First-principles data

The (11-20) surface of Na8Tl7Ni8FeF48 (P312) was studied in DFT-r2SCAN, where its surface energy γ equals 1.11 J m⁻². The (10-10) surface of Mn2Fe5Al (R-3m) was studied in DFT-r2SCAN, where its surface energy γ equals 2.11 J m⁻². BiPtS(110) surface (P213) was studied in DFT-r2SCAN, where its surface energy γ equals 0.56 J m⁻². ZnInAsSe(001) surface (I212121) was studied in DFT-r2SCAN, where its surface energy γ equals 0.63 J m⁻². The (021) surface of MgF2 (Pbcn) was studied in DFT-r2SCAN, where its surface energy γ equals 0.88 J m⁻². Within r2SCAN+rVV10, CaTe2O5(100) surface (P21/c) is found to have a surface energy γ of 0.46 J m⁻². LaCuSbO(101) surface (P4/nmm) was studied in DFT-r2SCAN, where its surface energy γ equals 0.69 J m⁻². Within DFT-r2SCAN, the (010) surface of Zr3InN (Cmcm) is found to have a surface energy γ of 1.76 J m⁻². Within DFT-r2SCAN, MgNiIn4(130) surface (Cmcm) (non-spin-polarized) is found to have a surface energy γ of 0.69 J m⁻². Within DFT-r2SCAN, YMgAl(21-31) surface (P-62m) is found to have a surface energy γ of 1.26 J m⁻². Within r2SCAN+U, Cu2MgO4(001) surface (I41/amd) is found to have a surface energy γ of 0.80 J m⁻². Cr3Au5(221) surface (Cmmm) was studied in r2SCAN+rVV10, where its surface energy γ equals 1.48 J m⁻². Within r2SCAN+rVV10, PtICl(10-1) surface (P-1) is found to have a surface energy γ of 0.15 J m⁻². Within r2SCAN+rVV10, the (110) surface of YCu (Pm-3m) is found to have a surface energy γ of 1.33 J m⁻². Cr3CN(131) surface (Cmcm) was studied in DFT-r2SCAN, where its surface energy γ equals 1.99 J m⁻². Within r2SCAN+rVV10, ordered CdGeAs1.5P0.5(001) surface (C2) is found to have a surface energy γ of 0.80 J m⁻². Within r2SCAN+rVV10, Na3InBi2(210) surface (P21/c) is found to have a surface energy γ of 0.47 J m⁻². BiNiO4(112) surface (I41md) was studied in r2SCAN+U+rVV10 (remark: may be polar), where its surface energy γ equals 0.91 J m⁻². Within r2SCAN+rVV10, Tl2CdSiTe4(110) surface (I-42m) (remark: may be polar) is found to have a surface energy γ of 0.58 J m⁻². Sc2Ti3Si4(010) surface (Pnma) was studied in DFT-r2SCAN, where its surface energy γ equals 1.73 J m⁻². Within DFT-r2SCAN, the (10-11) surface of Rh3BSb (P63/mmc) is found to have a surface energy γ of 1.57 J m⁻². CePd2Sn3(100) surface (Pbcm) was studied in DFT-r2SCAN, where its surface energy γ equals 0.86 J m⁻². Within DFT-r2SCAN, the (001) surface of Zr4PdCu3 (Cm) is found to have a surface energy γ of 1.63 J m⁻². Within r2SCAN+rVV10, ordered Mg0.4Cd0.2Zn0.4Se(100) surface (I-4m2) is found to have a surface energy γ of 0.56 J m⁻². Within DFT-r2SCAN, Hf6CO2(11-21) surface (P-31m) is found to have a surface energy γ of 1.82 J m⁻². Na3Ir4Ge4(211) surface (I-43m) was studied in DFT-PBEsol, where its surface energy γ equals 1.22 J m⁻². The (021) surface of Sb4(AsO4)(PO4)3 (Cm) was studied in r2SCAN+rVV10, where its surface energy γ equals 0.63 J m⁻². Fe4CoGa2(10-14) surface (R-3m) was studied in DFT-r2SCAN, where its surface energy γ equals 1.98 J m⁻². Within DFT-r2SCAN, germanium nitride(21-30) surface (P31c) (remark: may be polar) is found to have a surface energy γ of 2.17 J m⁻². Within r2SCAN+rVV10, the (11-21) surface of BaCu2Al3 (P6/mmm) is found to have a surface energy γ of 1.12 J m⁻². Within DFT-r2SCAN, BaPdSi(221) surface (P213) is found to have a surface energy γ of 0.97 J m⁻². YSc3P4(010) surface (Cmmm) was studied in r2SCAN+rVV10, where its surface energy γ equals 0.99 J m⁻².